We ran SCAN+rVV10 on a neutral Li interstitial in hexagonal Ge2Bi2Te5 in P-3m1 (36-atom cell, from the pure elements) (remark: doubtful: it includes the strain energy of another functional's geometry) and found that its formation energy is -1.2 eV.

When a ruthenium substitutional on iron (site 1 of 3) in Fe5Ga3 in Cmmm (dopant: Ru, 5%) is calculated with PBEsol+DMFT, the largest lasting moment of a d shell in the paramagnet is 2.009 μB and the largest instantaneous moment of a d shell is 2.416 μB.